{"compound": "SrO-terminated (001) face of tetragonal SrTiO3, bare to begin with, after each of 2.5 O per nm² is replaced by 2 Cl", "system": "1.21 nm² surface cell", "method": "HSE06//r2SCAN+rVV10", "remark": "a rebuilt layer, which a real surface needn't reach", "change in the vacuum level from the unmodified surface, with potentials aligned deep in the slab [eV]": 3.00}
{"compound": "Cl-substituted m-WO3(001), initially bare, with 1.8 O per nm² removed and 2 Cl added for each", "system": "1.08 nm² surface cell", "method": "rev-vdW-DF2//r2SCAN+rVV10", "change in the vacuum level from the unmodified surface, with potentials aligned deep in the slab [eV]": 0.30}
{"compound": "initially bare GaN(10-10), after replacing 2 N by 3 O at 3.0 places per nm²", "system": "0.99 nm² surface cell", "method": "rev-vdW-DF2//r2SCAN+rVV10", "change in the vacuum level from the unmodified surface, with potentials aligned deep in the slab [eV]": 1.37}